Relaxed structures from a DFT study of these cases, among others:
- the reaction 1/2 H2(g) → H(surface) on initially bare Nb(110), after adsorbing 1.1 H per nm²
- the reaction H(g) → H(surface) on initially bare Nb(110), after adsorbing 1.1 H per nm²
- the removal of one surface atom as Nb(g) on initially bare Nb(110), after adsorbing 1.1 H per nm²
- the removal of one surface atom as Nb(g) on bare Nb(110)
- the reaction 1/2 H2(g) → H(surface) on initially bare Nb(110), after adsorbing 3.3 H per nm²
- the reaction H(g) → H(surface) on initially bare Nb(110), after adsorbing 3.3 H per nm²
- the removal of one surface atom as Nb(g) on initially bare Nb(110), after adsorbing 3.3 H per nm²
- the reaction 1/2 H2(g) → H(surface) on initially bare Nb(110), after adsorbing 4.3 H per nm²

They can include metastable forms and reference structures, such as a clean host or a free molecule. Learned potentials proposed many of the starting structures, and made any amorphous part.

The surface at one coverage (HNb60), relaxed in r2SCAN+rVV10 with the first 24 atoms held:
61
Lattice="10.925 0 0 -3.9727 8.4274 0 0 0 29" pbc="T T F"
Nb 1.49 0.702 2
Nb 6.952 0.702 2
Nb -0.993 2.107 2
Nb 4.469 2.107 2
Nb 1.986 3.511 2
Nb 7.449 3.511 2
Nb -0.497 4.916 2
Nb 4.966 4.916 2
Nb -2.98 6.321 2
Nb 2.483 6.321 2
Nb 0 7.725 2
Nb 5.463 7.725 2
Nb 0 0 4.329
Nb 5.463 0 4.329
Nb 2.979 1.405 4.329
Nb 8.442 1.405 4.329
Nb 0.497 2.809 4.329
Nb 5.959 2.809 4.329
Nb -1.986 4.214 4.329
Nb 3.476 4.214 4.329
Nb 0.993 5.618 4.329
Nb 6.456 5.618 4.329
Nb -1.49 7.023 4.329
Nb 3.973 7.023 4.329
Nb 1.497 0.702 6.649
Nb -0.99 2.103 6.647
Nb 1.984 3.515 6.644
Nb 7.443 3.505 6.648
Nb -0.497 4.915 6.648
Nb 4.964 4.92 6.644
Nb 7.946 6.316 6.647
Nb 5.462 7.725 6.649
Nb 6.947 0.701 6.651
Nb 4.466 2.114 6.654
Nb 2.48 6.329 6.65
Nb 0.003 7.728 6.65
Nb 5.459 0.006 9.005
Nb 2.98 1.405 8.986
Nb 8.453 1.402 8.972
Nb 0.501 2.805 8.983
Nb 5.956 2.81 8.987
Nb 3.468 4.229 8.979
Nb 8.94 4.201 8.974
Nb 0.986 5.628 8.99
Nb 6.455 5.612 8.983
Nb -1.495 7.012 8.972
Nb 3.968 7.035 8.991
Nb -3.965 8.417 8.974
Nb 1.496 0.687 11.211
Nb 4.451 2.141 11.218
Nb 9.94 2.078 11.218
Nb 1.967 3.527 11.224
Nb 7.454 3.498 11.212
Nb -0.504 4.908 11.217
Nb 4.963 4.944 11.225
Nb -2.966 6.294 11.217
Nb 2.492 6.298 11.22
Nb 5.471 7.726 11.217
Nb 6.942 0.699 11.262
Nb 0.008 7.728 11.263
H 5.19 0.574 12.3

The surface at one coverage (H3Nb60), relaxed in r2SCAN+rVV10 with the first 24 atoms held:
63
Lattice="10.925 0 0 -3.9727 8.4274 0 0 0 29" pbc="T T F"
Nb 1.49 0.702 2
Nb 6.952 0.702 2
Nb -0.993 2.107 2
Nb 4.469 2.107 2
Nb 1.986 3.511 2
Nb 7.449 3.511 2
Nb -0.497 4.916 2
Nb 4.966 4.916 2
Nb -2.98 6.321 2
Nb 2.483 6.321 2
Nb 0 7.725 2
Nb 5.463 7.725 2
Nb 0 0 4.329
Nb 5.463 0 4.329
Nb 2.979 1.405 4.329
Nb 8.442 1.405 4.329
Nb 0.497 2.809 4.329
Nb 5.959 2.809 4.329
Nb -1.986 4.214 4.329
Nb 3.476 4.214 4.329
Nb 0.993 5.618 4.329
Nb 6.456 5.618 4.329
Nb -1.49 7.023 4.329
Nb 3.973 7.023 4.329
Nb 1.499 0.703 6.644
Nb 4.463 2.101 6.644
Nb 7.453 3.523 6.645
Nb -0.504 4.907 6.645
Nb 2.494 6.32 6.645
Nb 5.45 7.729 6.645
Nb 6.941 0.709 6.655
Nb 9.923 2.106 6.653
Nb 1.988 3.506 6.653
Nb 4.972 4.923 6.652
Nb -2.978 6.334 6.656
Nb 0.007 7.709 6.654
Nb -0.004 0.016 8.946
Nb 5.949 2.823 8.946
Nb 1.006 5.591 8.945
Nb 2.987 1.389 9
Nb 8.418 1.421 8.989
Nb 0.495 2.794 8.991
Nb 3.487 4.204 8.99
Nb 8.933 4.219 9.005
Nb 6.458 5.647 8.989
Nb -1.478 7.013 8.979
Nb 3.972 7.03 9.005
Nb 1.49 8.413 8.978
Nb 6.912 0.728 11.221
Nb 9.927 2.066 11.216
Nb 1.982 3.519 11.214
Nb 5 4.893 11.215
Nb -2.975 6.368 11.222
Nb 0.031 7.663 11.216
Nb 1.5 0.702 11.263
Nb 4.461 2.098 11.264
Nb 7.429 3.559 11.265
Nb -0.489 4.875 11.264
Nb 2.509 6.288 11.264
Nb 5.44 7.771 11.265
H 3.263 0.804 12.282
H -2.249 4.784 12.3
H 3.699 7.588 12.298

The surface at one coverage (H4Nb60), relaxed in r2SCAN+rVV10 with the first 24 atoms held:
64
Lattice="10.925 0 0 -3.9727 8.4274 0 0 0 29" pbc="T T F"
Nb 1.49 0.702 2
Nb 6.952 0.702 2
Nb -0.993 2.107 2
Nb 4.469 2.107 2
Nb 1.986 3.511 2
Nb 7.449 3.511 2
Nb -0.497 4.916 2
Nb 4.966 4.916 2
Nb -2.98 6.321 2
Nb 2.483 6.321 2
Nb 0 7.725 2
Nb 5.463 7.725 2
Nb 0 0 4.329
Nb 5.463 0 4.329
Nb 2.979 1.405 4.329
Nb 8.442 1.405 4.329
Nb 0.497 2.809 4.329
Nb 5.959 2.809 4.329
Nb -1.986 4.214 4.329
Nb 3.476 4.214 4.329
Nb 0.993 5.618 4.329
Nb 6.456 5.618 4.329
Nb -1.49 7.023 4.329
Nb 3.973 7.023 4.329
Nb 1.497 0.699 6.648
Nb 4.457 2.113 6.645
Nb 7.457 3.51 6.641
Nb -0.501 4.909 6.641
Nb 2.486 6.335 6.645
Nb 5.461 7.719 6.648
Nb 6.954 0.716 6.657
Nb -0.984 2.086 6.656
Nb 1.976 3.518 6.655
Nb 4.961 4.922 6.654
Nb -2.976 6.311 6.657
Nb -0.001 7.733 6.653
Nb 5.954 2.829 8.948
Nb 0.982 5.634 8.946
Nb 5.461 0.032 8.976
Nb 2.983 1.418 8.992
Nb 8.458 1.389 8.984
Nb 0.5 2.788 8.983
Nb -1.975 4.19 8.994
Nb 3.454 4.236 8.977
Nb 6.457 5.61 8.992
Nb -1.483 7.016 8.99
Nb 3.961 7.03 8.992
Nb -3.96 8.402 8.961
Nb 6.952 0.746 11.217
Nb -0.977 2.078 11.223
Nb 1.953 3.541 11.216
Nb 4.962 4.883 11.207
Nb -2.97 6.305 11.223
Nb 0.031 7.707 11.206
Nb 1.501 0.678 11.313
Nb 4.44 2.159 11.264
Nb 7.453 3.498 11.268
Nb -0.488 4.906 11.268
Nb 2.465 6.38 11.264
Nb 5.476 7.703 11.314
H 2.7 1.988 12.308
H -1.713 3.638 12.29
H 3.703 7.61 12.311
H -3.69 7.832 12.332

The surface at one coverage (H6Nb60), relaxed in r2SCAN+rVV10 with the first 24 atoms held:
66
Lattice="10.925 0 0 -3.9727 8.4274 0 0 0 29" pbc="T T F"
Nb 1.49 0.702 2
Nb 6.952 0.702 2
Nb -0.993 2.107 2
Nb 4.469 2.107 2
Nb 1.986 3.511 2
Nb 7.449 3.511 2
Nb -0.497 4.916 2
Nb 4.966 4.916 2
Nb -2.98 6.321 2
Nb 2.483 6.321 2
Nb 0 7.725 2
Nb 5.463 7.725 2
Nb 0 0 4.329
Nb 5.463 0 4.329
Nb 2.979 1.405 4.329
Nb 8.442 1.405 4.329
Nb 0.497 2.809 4.329
Nb 5.959 2.809 4.329
Nb -1.986 4.214 4.329
Nb 3.476 4.214 4.329
Nb 0.993 5.618 4.329
Nb 6.456 5.618 4.329
Nb -1.49 7.023 4.329
Nb 3.973 7.023 4.329
Nb 6.952 0.703 6.644
Nb 9.93 2.106 6.643
Nb 1.987 3.511 6.643
Nb 4.966 4.916 6.644
Nb -2.981 6.322 6.643
Nb 0.001 7.727 6.644
Nb 1.49 0.703 6.652
Nb 4.481 2.114 6.655
Nb 7.461 3.518 6.662
Nb -0.497 4.916 6.661
Nb 2.471 6.314 6.662
Nb 5.45 7.719 6.655
Nb 5.46 0.009 8.962
Nb 2.991 1.41 8.989
Nb 8.444 1.397 8.962
Nb 0.499 2.802 8.957
Nb 5.985 2.821 8.988
Nb -1.974 4.22 8.978
Nb 3.481 4.207 8.963
Nb 0.98 5.613 8.978
Nb 6.45 5.626 8.963
Nb -1.493 7.031 8.957
Nb 3.946 7.012 8.987
Nb 6.94 8.423 8.988
Nb 1.489 0.703 11.199
Nb 4.508 2.125 11.201
Nb 7.485 3.528 11.248
Nb 2.446 6.305 11.248
Nb 5.422 7.708 11.201
Nb 6.951 0.703 11.314
Nb -0.982 2.081 11.292
Nb 1.998 3.485 11.29
Nb -0.497 4.916 11.253
Nb 4.965 4.917 11.313
Nb -2.993 6.348 11.29
Nb -0.013 7.752 11.291
H 8.184 1.963 12.327
H 0.235 3.363 12.318
H 3.207 4.768 12.325
H 6.723 5.065 12.325
H -1.23 6.469 12.318
H 1.745 7.87 12.327

The surface at one coverage (H9Nb60), relaxed in r2SCAN+rVV10 with the first 24 atoms held:
69
Lattice="10.925 0 0 -3.9727 8.4274 0 0 0 29" pbc="T T F"
Nb 1.49 0.702 2
Nb 6.952 0.702 2
Nb -0.993 2.107 2
Nb 4.469 2.107 2
Nb 1.986 3.511 2
Nb 7.449 3.511 2
Nb -0.497 4.916 2
Nb 4.966 4.916 2
Nb -2.98 6.321 2
Nb 2.483 6.321 2
Nb 0 7.725 2
Nb 5.463 7.725 2
Nb 0 0 4.329
Nb 5.463 0 4.329
Nb 2.979 1.405 4.329
Nb 8.442 1.405 4.329
Nb 0.497 2.809 4.329
Nb 5.959 2.809 4.329
Nb -1.986 4.214 4.329
Nb 3.476 4.214 4.329
Nb 0.993 5.618 4.329
Nb 6.456 5.618 4.329
Nb -1.49 7.023 4.329
Nb 3.973 7.023 4.329
Nb -0.997 2.114 6.643
Nb 1.994 3.504 6.65
Nb 4.971 4.913 6.648
Nb 0.001 7.72 6.65
Nb 1.493 0.714 6.653
Nb 6.952 0.692 6.651
Nb 4.488 2.097 6.657
Nb 7.454 3.517 6.66
Nb -0.503 4.915 6.661
Nb -2.985 6.337 6.656
Nb 2.479 6.299 6.657
Nb 5.452 7.73 6.652
Nb -0.009 0.021 8.968
Nb 3.012 1.413 8.981
Nb 8.444 1.395 8.957
Nb 0.503 2.801 8.958
Nb 6.003 2.805 8.964
Nb -1.995 4.234 8.98
Nb 3.492 4.196 8.965
Nb 0.97 5.583 8.965
Nb 6.442 5.654 8.962
Nb 3.948 7.004 8.98
Nb -1.506 7.057 8.962
Nb 1.495 8.404 8.965
Nb 4.513 2.102 11.249
Nb 1.496 0.739 11.292
Nb 6.944 0.699 11.319
Nb -0.992 2.107 11.292
Nb 1.996 3.517 11.319
Nb 7.465 3.524 11.252
Nb -0.514 4.912 11.251
Nb 4.98 4.931 11.296
Nb 2.462 6.285 11.251
Nb -3.001 6.368 11.287
Nb -0.018 7.724 11.297
Nb 5.432 7.747 11.291
H -0.251 0.534 12.326
H 3.256 0.886 12.309
H 8.176 1.98 12.312
H 0.225 3.381 12.313
H 3.785 3.639 12.315
H 6.742 5.064 12.322
H -1.242 6.45 12.322
H 4.2 6.482 12.308
H 1.739 7.825 12.315

The surface at one coverage (H12Nb60), relaxed in r2SCAN+rVV10 with the first 24 atoms held:
72
Lattice="10.925 0 0 -3.9727 8.4274 0 0 0 29" pbc="T T F"
Nb 1.49 0.702 2
Nb 6.952 0.702 2
Nb -0.993 2.107 2
Nb 4.469 2.107 2
Nb 1.986 3.511 2
Nb 7.449 3.511 2
Nb -0.497 4.916 2
Nb 4.966 4.916 2
Nb -2.98 6.321 2
Nb 2.483 6.321 2
Nb 0 7.725 2
Nb 5.463 7.725 2
Nb 0 0 4.329
Nb 5.463 0 4.329
Nb 2.979 1.405 4.329
Nb 8.442 1.405 4.329
Nb 0.497 2.809 4.329
Nb 5.959 2.809 4.329
Nb -1.986 4.214 4.329
Nb 3.476 4.214 4.329
Nb 0.993 5.618 4.329
Nb 6.456 5.618 4.329
Nb -1.49 7.023 4.329
Nb 3.973 7.023 4.329
Nb 1.492 0.7 6.656
Nb 6.954 0.7 6.656
Nb -0.991 2.105 6.656
Nb 4.471 2.105 6.656
Nb 1.989 3.509 6.656
Nb 7.451 3.509 6.656
Nb -0.494 4.914 6.656
Nb 4.968 4.914 6.656
Nb -2.977 6.318 6.656
Nb 2.485 6.318 6.656
Nb 0.002 7.723 6.656
Nb 5.465 7.723 6.656
Nb 0 0.008 8.966
Nb 5.462 0.008 8.966
Nb 2.979 1.413 8.966
Nb 8.442 1.413 8.966
Nb 0.496 2.817 8.966
Nb 5.959 2.817 8.966
Nb -1.987 4.222 8.966
Nb 3.476 4.222 8.966
Nb 0.993 5.627 8.966
Nb 6.455 5.626 8.966
Nb -1.49 7.031 8.966
Nb 3.972 7.031 8.966
Nb 1.474 0.746 11.3
Nb 6.937 0.746 11.3
Nb -1.009 2.151 11.3
Nb 4.454 2.151 11.3
Nb 1.971 3.555 11.3
Nb 7.433 3.555 11.3
Nb -0.512 4.96 11.3
Nb 4.95 4.96 11.3
Nb -2.995 6.365 11.3
Nb 2.467 6.365 11.3
Nb -0.016 7.769 11.3
Nb 5.447 7.769 11.3
H 3.232 0.88 12.337
H 8.695 0.88 12.337
H 0.749 2.285 12.337
H 6.212 2.284 12.337
H -1.734 3.689 12.337
H 3.729 3.689 12.337
H 1.246 5.094 12.337
H 6.708 5.094 12.337
H -1.237 6.498 12.337
H 4.225 6.498 12.337
H -3.72 7.903 12.337
H 1.742 7.903 12.337

The surface at one coverage (H18Nb60), relaxed in r2SCAN+rVV10 with the first 24 atoms held:
78
Lattice="10.925 0 0 -3.9727 8.4274 0 0 0 29" pbc="T T F"
Nb 1.49 0.702 2
Nb 6.952 0.702 2
Nb -0.993 2.107 2
Nb 4.469 2.107 2
Nb 1.986 3.511 2
Nb 7.449 3.511 2
Nb -0.497 4.916 2
Nb 4.966 4.916 2
Nb -2.98 6.321 2
Nb 2.483 6.321 2
Nb 0 7.725 2
Nb 5.463 7.725 2
Nb 0 0 4.329
Nb 5.463 0 4.329
Nb 2.979 1.405 4.329
Nb 8.442 1.405 4.329
Nb 0.497 2.809 4.329
Nb 5.959 2.809 4.329
Nb -1.986 4.214 4.329
Nb 3.476 4.214 4.329
Nb 0.993 5.618 4.329
Nb 6.456 5.618 4.329
Nb -1.49 7.023 4.329
Nb 3.973 7.023 4.329
Nb -0.988 2.105 6.644
Nb 4.475 2.105 6.644
Nb -0.491 4.914 6.644
Nb 4.971 4.914 6.644
Nb 0.006 7.723 6.644
Nb 5.468 7.723 6.644
Nb 1.492 0.697 6.653
Nb 6.954 0.697 6.653
Nb 1.988 3.506 6.653
Nb 7.451 3.506 6.653
Nb -2.978 6.315 6.653
Nb 2.485 6.315 6.653
Nb 2.989 1.404 8.947
Nb 8.451 1.404 8.947
Nb -1.977 4.213 8.947
Nb 3.485 4.213 8.947
Nb -1.481 7.022 8.947
Nb 3.982 7.022 8.947
Nb 5.449 0.019 9.01
Nb 10.911 0.019 9.01
Nb 0.483 2.828 9.01
Nb 5.945 2.828 9.01
Nb 0.979 5.638 9.01
Nb 6.442 5.638 9.01
H 2.676 2.041 10.723
H 8.139 2.041 10.723
H 3.173 4.85 10.723
H 8.635 4.85 10.723
H -1.793 7.659 10.723
H 3.669 7.659 10.723
Nb 1.418 0.799 11.435
Nb 6.88 0.799 11.435
Nb -0.995 2.173 11.41
Nb 4.468 2.173 11.41
Nb 1.914 3.608 11.435
Nb 7.377 3.608 11.435
Nb -0.498 4.982 11.41
Nb 4.964 4.982 11.41
Nb 2.411 6.417 11.435
Nb 7.873 6.417 11.435
Nb -0.002 7.791 11.41
Nb 5.461 7.791 11.41
H 3.244 0.876 12.463
H 8.707 0.876 12.463
H 0.722 2.317 12.455
H 6.184 2.317 12.455
H -1.722 3.685 12.463
H 3.741 3.685 12.463
H 1.218 5.126 12.455
H 6.681 5.126 12.455
H -1.225 6.494 12.463
H 4.237 6.494 12.463
H 1.715 7.936 12.455
H 7.177 7.936 12.455

The surface at one coverage (H24Nb60), relaxed in r2SCAN+rVV10 with the first 24 atoms held:
84
Lattice="10.925 0 0 -3.9727 8.4274 0 0 0 29" pbc="T T F"
Nb 1.49 0.702 2
Nb 6.952 0.702 2
Nb -0.993 2.107 2
Nb 4.469 2.107 2
Nb 1.986 3.511 2
Nb 7.449 3.511 2
Nb -0.497 4.916 2
Nb 4.966 4.916 2
Nb -2.98 6.321 2
Nb 2.483 6.321 2
Nb 0 7.725 2
Nb 5.463 7.725 2
Nb 0 0 4.329
Nb 5.463 0 4.329
Nb 2.979 1.405 4.329
Nb 8.442 1.405 4.329
Nb 0.497 2.809 4.329
Nb 5.959 2.809 4.329
Nb -1.986 4.214 4.329
Nb 3.476 4.214 4.329
Nb 0.993 5.618 4.329
Nb 6.456 5.618 4.329
Nb -1.49 7.023 4.329
Nb 3.973 7.023 4.329
Nb 1.467 0.665 6.683
Nb 6.971 0.742 6.668
Nb 4.49 2.146 6.669
Nb 9.908 2.069 6.682
Nb 7.426 3.475 6.683
Nb 2.01 3.551 6.669
Nb 4.945 4.88 6.683
Nb -0.473 4.953 6.67
Nb 2.463 6.285 6.683
Nb -2.958 6.358 6.67
Nb -0.021 7.688 6.683
Nb 5.481 7.763 6.669
H 5.21 0.529 7.407
H 2.728 1.93 7.404
H 0.25 3.33 7.4
H -2.234 4.738 7.403
H 6.205 6.148 7.407
H 3.719 7.556 7.41
Nb 8.451 1.394 9.084
Nb 5.969 2.798 9.084
Nb 3.487 4.203 9.084
Nb 1.004 5.608 9.084
Nb -1.48 7.013 9.084
Nb -3.963 8.417 9.084
Nb 2.984 1.343 9.203
Nb 0.5 2.749 9.202
Nb 8.943 4.152 9.203
Nb 6.461 5.556 9.204
Nb 3.978 6.96 9.205
Nb 1.495 8.365 9.204
H 8.736 0.727 10.859
H 6.253 2.131 10.859
H 3.77 3.537 10.859
H 1.287 4.941 10.859
H -1.196 6.345 10.858
H 7.246 7.75 10.858
Nb 6.978 0.548 11.598
Nb 1.53 0.618 11.575
Nb -0.952 2.022 11.575
Nb 4.495 1.953 11.598
Nb 2.012 3.357 11.597
Nb 7.49 3.427 11.576
Nb -0.471 4.762 11.597
Nb 5.007 4.831 11.577
Nb 2.524 6.236 11.576
Nb 7.971 6.167 11.598
Nb 0.041 7.641 11.576
Nb 5.488 7.571 11.598
H 5.222 0.449 12.623
H 10.678 0.5 12.631
H 2.739 1.853 12.623
H 8.195 1.904 12.632
H 0.256 3.258 12.623
H 5.712 3.308 12.632
H 3.228 4.713 12.632
H 8.699 4.662 12.624
H 0.745 6.118 12.632
H 6.216 6.067 12.624
H -1.737 7.522 12.631
H 3.733 7.471 12.624
